Simulation summary

F9Pa2 (space group #217); HSE06; largest magnitude of the magnetisation integrated over one Pa-centred atomic sphere: 0.41 Bohr magnetons
CrCmO4 (space group I4122); HSE06; magnitude of the largest Cm magnetic moment within an atomic sphere: 6.47 Bohr magnetons; largest magnitude of the magnetisation integrated over one Cr-centred atomic sphere: 0.83 Bohr magnetons
manganese monouranate (MnUO4) (space group #65); HSE06; largest magnitude of the magnetisation integrated over one Mn-centred atomic sphere: 4.16 Bohr magnetons; largest magnitude of the magnetisation integrated over one U-centred atomic sphere: 0.14 Bohr magnetons; vs experiment: MnUO4 (Imma): ordered moment 4.9 μB (for Mn, neutron diffraction)
O5Ti2V (space group #63); HSE06; largest magnitude of the magnetisation integrated over one V-centred atomic sphere: 1.77 Bohr magnetons; largest magnitude of the magnetisation integrated over one Ti-centred atomic sphere: 0.25 Bohr magnetons
Cl2Cs3F5Mn2 (space group #139); HSE06; largest magnitude of the magnetisation integrated over one Mn-centred atomic sphere: 4.24 Bohr magnetons
molybdenum oxide dichloride (MoOCl2) (space group #8); HSE06; largest magnitude of the magnetisation integrated over one Mo-centred atomic sphere: 1.03 Bohr magnetons
AsCs2Pt (space group #38); HSE06; largest magnitude of the magnetisation integrated over one Pt-centred atomic sphere: 0.24 Bohr magnetons; largest magnitude of the magnetisation integrated over one As-centred atomic sphere: 0.16 Bohr magnetons
Cl6Mn2Sr (space group #162); HSE06; largest magnitude of the magnetisation integrated over one Mn-centred atomic sphere: 4.50 Bohr magnetons
Co3O8Te (space group #1); HSE06; largest magnitude of the magnetisation integrated over one O-centred atomic sphere: 0.55 Bohr magnetons; largest magnitude of the magnetisation integrated over one Co-centred atomic sphere: 0.19 Bohr magnetons
Ba2Cr2O13Ti4 (space group #12); HSE06; largest magnitude of the magnetisation integrated over one Cr-centred atomic sphere: 2.38 Bohr magnetons
Na2Cu(CO3)2·3H2O (space group #14); HSE06; largest magnitude of the magnetisation integrated over one Cu-centred atomic sphere: 0.75 Bohr magnetons
CaMg30CrO32 (space group P4/mmm); HSE06; largest magnitude of the magnetisation integrated over one Cr-centred atomic sphere: 3.17 Bohr magnetons